Q: What does DFT (r2SCAN) give for an In atom (neighbours O at 2.05, 2.11, 2.15, 2.15 and 2.26 Å; nearest metal Zn at 3.02 Å; 3.24 Å from the defect) at interstitial H (charge 0; as H on metal; nearest metals Zn at 1.7 Å, Zn at 1.8 Å, In at 2.4 Å, Zn at 2.5 Å and In at 3.2 Å) in amorphous InGaZnO4 (remark: a learned potential made the glass; this method's Ga and In couplings were 30 to 70% too small in two measured radicals; the isotropic part lacks core polarization; this form is never the stable one in HSE06)?
A: The Fermi contact term for ¹¹⁵In is -35.7 MHz, the ¹¹⁵In hyperfine coupling tensor principal component (smallest in magnitude) is -34.4 MHz, the ¹¹⁵In A-tensor principal value (middle by absolute value) is -35.2 MHz and the largest-magnitude principal value of the ¹¹⁵In hyperfine tensor is -37.6 MHz.